Simulation summary

compound  symmetry  system  functional  remark  E_f [eV]
cubic ScNbCo4  F-43m, cubic  Nb_Sc[0], 24-atom supercell, referenced to the pure elements  r2SCAN  doubtful: the cells may be in different spin or electronic states, so their differences needn't come from the stated change  -1.47
triclinic Cd3Zn4Te7  P1, triclinic  V_Cd[0] (site 3 of 3), 42-atom supercell, referenced to the pure elements  r2SCAN  -  2.77
La2ScPt3Si4  P-4m2  neutral Pt-on-Si antisite (site 2 of 3), 30-atom cell, from the pure elements  r²SCAN+SOC  doubtful: it includes the strain energy of another functional's geometry  1.32
cubic NbFeNiGa  F-43m, cubic  V_Fe[0], 32-atom supercell, referenced to the pure elements  r2SCAN  doubtful  0.31
monoclinic Ca2Nb3O8  C2/m, monoclinic  V_O[0] (next to 2 Nb), 26-atom supercell, referenced to the pure elements  MACE-MPA-0 (machine-learned potential)  -  5.49
tetragonal SrNiGa3  I4mm, tetragonal  V_Ga[0] (5-fold site), 25-atom supercell, referenced to the pure elements  BEEF-vdW  doubtful: it includes the strain energy of another functional's geometry  1.29
G-phase Ti6Ni7Al16  -  V_Ti[0], 29-atom supercell, referenced to the pure elements  MACE-MPA-0 (machine-learned potential)  -  2.26
monoclinic WMo3Se5Te3  Pm, monoclinic  Se_Te[0] (site 3 of 3), 24-atom supercell, referenced to the pure elements  r2SCAN  doubtful: it includes the strain energy of another functional's geometry  -0.79
trigonal InAl3As4  P3m1, trigonal  V_As[0] (site 2 of 4), 32-atom supercell, referenced to the pure elements  PBEsol+D3  doubtful: it includes the strain energy of another functional's geometry  3.53
PtAl4Si  R-3m  neutral Pt vacancy, 24-atom cell, from the pure elements  HSE06  doubtful: it includes the strain energy of another functional's geometry  4.38
rhombohedral VMoMnFeAl  R3m, rhombohedral  neutral antisite vanadium on the aluminum sublattice, 35-atom supercell, referenced to the pure elements  HSE06  doubtful: it includes the strain energy of another functional's geometry  0.87
hexagonal LaHCl2  P63/mmc, hexagonal  V_La[0], 32-atom supercell, referenced to the pure elements  HSE06+D3(BJ)  doubtful: it includes the strain energy of another functional's geometry  8.97
orthorhombic RuWO5  Pmma, orthorhombic  V_O[0] (next to 2 O, 1 Ru and 2 W), 28-atom supercell, referenced to the pure elements  r²SCAN+rVV10  -  3.98
tetragonal ScPtPdZn  I-4m2, tetragonal  V_Pt[0], 32-atom supercell, referenced to the pure elements  PBEsol  -  2.53
orthorhombic SnIn2GeP4  Fmm2, orthorhombic  V_P[0] (site 1 of 2), 32-atom supercell, referenced to the pure elements  r²SCAN+D3(BJ)-ATM  doubtful  0.43
trigonal La2Pt3NiIn2  P3m1, trigonal  V_In[0] (next to 6 Pt), 32-atom supercell, referenced to the pure elements  PBEsol  -  2.13